Calculated properties

| Compound | Symmetry | Method | Effective mass of electrons [mₑ] |
|---|---|---|---|
| Hg2MnZnS2Se2 | P1 | DFT-r2SCAN | 0.12 |